DFT results

BaCu2Si (Pmmn), neutral Cu interstitial, 32-atom cell by MS0 → electronic density of states near the Fermi level (within about 0.4 eV) 0.399 states/eV per atom
Sn3Ge4Si5 (Pm) by MS-PBEl → electronic density of states near the Fermi level (within about 0.4 eV) 0.038 states/eV per atom
Yb9Si13Ge2 (P1), close pair by HSE06 → electronic density of states near the Fermi level (within about 0.4 eV) 0.373 states/eV per atom
Ir7Ga intermetallic (Fm-3m, #225), Ni at the Ir position (next to 12 Ir), 3.57% Ni-doped by r2SCAN → electronic density of states near the Fermi level (within about 0.4 eV) 0.792 states/eV per atom
Ta5In intermetallic (C2/m, #12), Mo at the Ta position (site 1 of 3), sublattice concentration 1/20 by r2SCAN → electronic density of states near the Fermi level (within about 0.4 eV) 0.795 states/eV per atom
ScIr2Ga4 intermetallic (R-3m, #166), neutral Ga-site vacancy (11-fold site), 49-atom host supercell by r2SCAN → electronic density of states near the Fermi level (within about 0.4 eV) 0.421 states/eV per atom
Be6NiZn intermetallic (R-3m, #166), Ga at the Be position (next to 10 Be, 1 Ni and 3 Zn), sublattice concentration 1/24 by r2SCAN → electronic density of states near the Fermi level (within about 0.4 eV) 0.176 states/eV per atom
Ca2Pt3InGa4 intermetallic (P-4m2, #115) by PBEsol → electronic density of states near the Fermi level (within about 0.4 eV) 0.446 states/eV per atom
tetragonal CuRh2O4, Cl at the O position, sublattice concentration 1/16 by LDA → electronic density of states near the Fermi level (within about 0.4 eV) 0.812 states/eV per atom, total spin moment per cell 0.001 Bohr magnetons, largest local spin magnetic moment μ_spin 0.001 Bohr magnetons
rubidium copper selenide (RbCu4Se3) (P4/mmm, #123), Zn at the Cu position, sublattice concentration 1/16 by LDA → electronic density of states near the Fermi level (within about 0.4 eV) 0.392 states/eV per atom
IrRh6Zn (P4/mmm) by r2SCAN+SOC → electronic density of states near the Fermi level (within about 0.4 eV) 1.003 states/eV per atom
MgHfCuZn intermetallic (F-43m, #216), neutral Mg-site vacancy, 32-atom host supercell by PBEsol → electronic density of states near the Fermi level (within about 0.4 eV) 0.387 states/eV per atom